Calculated properties

Calculations on a stack of α-In2Se3 (fourfold side down), α-In2Se3 (fourfold side down) and α-In2Se3 (fourfold side up) (bottom to top) in AbBcA CbBaC AcBbA stacking (atomic planes listed from the bottom, A/B/C for anions and a/b/c for cations) with HSE06 on r²SCAN+rVV10 geometries (remark: not checked against measurements) yield a share of the conduction band minimum on layer 2 from the bottom of 6 % and a share of the conduction band minimum on layer 3 from the bottom of 1 %.
Calculations on the AbA CaC AcA configuration of a MoS2/WS2/MoS2 heterostack (bottom → top) (sites labeled bottom to top, uppercase for anions and lowercase for cations, strained to the same lattice parameter) with r²SCAN+rVV10 (remark: not checked against measurements) yield a share of the conduction band minimum on layer 2 from the bottom of 0.00 % and a share of the conduction band minimum on layer 3 from the bottom of 100 %.
With rev-vdW-DF2 with spin-orbit coupling, we obtain for a mirror-symmetric WSe2/MoSe2/WSe2 trilayer in the AbA/BcB/AbA configuration (sites labeled bottom to top, uppercase for anions and lowercase for cations, strained to the same lattice parameter) (remark: not checked against measurements) a share of the conduction band minimum on layer 2 from the bottom of 52 % and a share of the conduction band minimum on layer 3 from the bottom of 24 %.
Calculations on a 3-layer stack of WSi2N4 in AbBcBbA CaAbAaC AcCbCcA stacking (atomic planes listed from the bottom, A/B/C for anions and a/b/c for cations) with r²SCAN+rVV10 (remark: not checked against measurements) yield a share of the conduction band minimum on layer 2 from the bottom of 0.00 % and a share of the conduction band minimum on layer 3 from the bottom of 0.00 %.